r2SCAN gives La2Mg3Pt2Al (Cm, no. 8) a stiffness coefficient c46 of 4.9 GPa.

r2SCAN gives AuVS2 (P63/mmc) a stiffness coefficient c11 of 123 GPa, a stiffness coefficient c12 of 14.4 GPa, a stiffness coefficient c13 of 58.8 GPa, a stiffness coefficient c33 of 412 GPa and a stiffness coefficient c44 of 30.3 GPa.

r2SCAN predicts that Pr3TaO7 (Cmcm, no. 63) has a stiffness coefficient c11 of 275 GPa, a stiffness coefficient c12 of 97.0 GPa, a stiffness coefficient c13 of 123 GPa, a stiffness coefficient c22 of 189 GPa, a stiffness coefficient c23 of 51.0 GPa and a stiffness coefficient c33 of 277 GPa.

r2SCAN predicts that KScS2 (R-3m, no. 166) has a stiffness coefficient c11 of 107 GPa, a stiffness coefficient c12 of 29.5 GPa, a stiffness coefficient c13 of 28.4 GPa, a stiffness coefficient c33 of 97.1 GPa, a stiffness coefficient c44 of 33.8 GPa and a stiffness coefficient c14 of 10.8 GPa.

r2SCAN predicts that ν-DyBO3 (P-1) has a stiffness coefficient c45 of 0.2 GPa, a stiffness coefficient c46 of -9.9 GPa and a stiffness coefficient c56 of -10.1 GPa.

r2SCAN gives MgRh6Al5 (Immm, no. 71) a stiffness coefficient c11 of 357 GPa, a stiffness coefficient c12 of 119 GPa, a stiffness coefficient c13 of 123 GPa, a stiffness coefficient c22 of 357 GPa, a stiffness coefficient c23 of 120 GPa and a stiffness coefficient c33 of 358 GPa.

r²SCAN+rVV10 gives Rb2TlAs (P21/m) a stiffness coefficient c11 of 27.6 GPa, a stiffness coefficient c12 of 8.5 GPa, a stiffness coefficient c13 of 10.6 GPa, a stiffness coefficient c22 of 39.5 GPa, a stiffness coefficient c23 of 11.9 GPa and a stiffness coefficient c33 of 23.0 GPa.

r²SCAN+rVV10 predicts that CuPdCl4 (P-1) has a stiffness coefficient c24 of 0.3 GPa, a stiffness coefficient c25 of 0.1 GPa, a stiffness coefficient c26 of 0.1 GPa, a stiffness coefficient c34 of -8.2 GPa, a stiffness coefficient c35 of -6.2 GPa and a stiffness coefficient c36 of 1.7 GPa.

r²SCAN+rVV10 predicts that C20H12FeN8Pt (P-1, no. 2) has a stiffness coefficient c45 of -0.9 GPa, a stiffness coefficient c46 of 3.1 GPa and a stiffness coefficient c56 of -1.4 GPa.

r2SCAN predicts that caesium hexafluorozirconate (Cs2ZrF6) (P-3m1, no. 164) has a stiffness coefficient c11 of 43.9 GPa, a stiffness coefficient c12 of 19.6 GPa, a stiffness coefficient c13 of 17.0 GPa, a stiffness coefficient c33 of 32.6 GPa, a stiffness coefficient c44 of 14.2 GPa and a stiffness coefficient c14 of -2.7 GPa.

r2SCAN predicts that Ca2Pt3Al (R-3m, no. 166) has a stiffness coefficient c11 of 229 GPa, a stiffness coefficient c12 of 73.4 GPa, a stiffness coefficient c13 of 73.6 GPa, a stiffness coefficient c33 of 224 GPa, a stiffness coefficient c44 of 36.2 GPa and a stiffness coefficient c14 of 5.9 GPa.

r2SCAN predicts that Ti5AgGa3 (P63/mcm, no. 193) has a stiffness coefficient c11 of 223 GPa, a stiffness coefficient c12 of 99.0 GPa, a stiffness coefficient c13 of 49.3 GPa, a stiffness coefficient c33 of 256 GPa and a stiffness coefficient c44 of 57.1 GPa.